{"compound": "hydroxyl-covered monoclinic HfO₂(1̄11) with OH densities of 2.3 nm⁻² (terminal) and 2.3 nm⁻² (bridging)", "system": "surface Hf atom (bonded to 6 O, and to O of the adsorbate; 1.8 Å below the adsorbate-free surface's top heavy atom; one of 2 alike) beside reacted CO2 (turned into CHO3 (with OH from the slab, on Hf)), coverage 0.76 per nm²", "method": "HSE06 ΔSCF on r2SCAN+rVV10 geometries", "remark": "its lab check passed, but had no case like this; its calibration, in a metal, may not carry over; other products may be lower; less sure for a transition metal in a compound", "core-level Hf 4f7/2 binding energy (from the vacuum level of the adsorbate-free surface, calibrated to one measured line) [eV]": 21.44}